{"formula": "non-crystalline In–Ga–Zn oxide with [In]:[Ga]:[Zn] = 5:1:6", "case": "O atom (bonded to 2 In and 1 Ga; 3.59 Å from the defect) at an O vacancy (charge 0; the missing O was bonded to 4 In; nearest metals In at 1.5 Å, In at 2.1 Å, In at 2.2 Å, In at 2.6 Å and Zn at 3.7 Å)", "xc": "HSE06 on r2SCAN geometries", "remark": "such values missed their lab check; a learned potential made the glass", "¹⁷O quadrupolar coupling constant C_Q [MHz]": 3.57}
{"formula": "thermal ALD of TiSi2 on Si-terminated C54-TiSi2(111) from Ti(N(CH3)2)4, then SiCl4, then H2", "case": "doses: 10 Pa for 2 s then 100 Pa for 10 s then 100 Pa for 10 s, with 5 s purges", "xc": "a mean-field microkinetic model on r2SCAN+rVV10//rev-vdW-DF2 (worse than guessing on published processes)", "remark": "this model missed its lab check; growth from the precursor alone may be false; the model has no sink for the precursor's carbon, so any that stays limits growth; saturation is unsure, as dense layers rebuild the surface; no growth of TiSi2, with solid SiC favoured; that may be false, as this functional puts deposition too far uphill; the precursor alone deposits more if its residues can form a compound", "net growth per cycle of silicon at a deposition temperature of 300 °C [atoms/nm²]": 0.022, "net growth per cycle of titanium at a deposition temperature of 300 °C [atoms/nm²]": 0.020}
{"formula": "substitutional defect N_S in an unsupported 1T-ZrS2 sheet one monolayer thick", "xc": "HSE06 hybrid DFT", "remark": "such sites, shapes and spins missed their lab check", "total spin magnetization for charge state +2 [Bohr magnetons]": 1, "nearest-neighbor distance of the N atom (to S) in the +2 charge state [Å]": 1.67, "q_Bader(N), charge state +2 [e]": -1.31, "total spin magnetization for charge state +1 [Bohr magnetons]": 0.0, "nearest-neighbor distance of the N atom (to S) in the +1 charge state [Å]": 1.76, "q_Bader(N), charge state +1 [e]": -1.44}
{"formula": "an isolated pair of neutral Sc and Te atoms", "case": "lowest electronic state found, head-on collision, by centre-of-mass energy", "xc": "scalar-relativistic LDA", "remark": "not checked against measurements", "turning-point distance for a collision energy of 1 eV [Å]": 1.867, "turning-point distance for a collision energy of 3 eV [Å]": 1.805, "turning-point distance for a collision energy of 10 eV [Å]": 1.655, "turning-point distance for a collision energy of 30 eV [Å]": 1.430, "turning-point distance for a collision energy of 100 eV [Å]": 1.136, "turning-point distance for a collision energy of 300 eV [Å]": 0.859}